formula; symmetry; functional; average volume per atom [A^3/atom]
tetragonal AgCuPS4; I-4, tetragonal; DFT (PBEsol); 20.9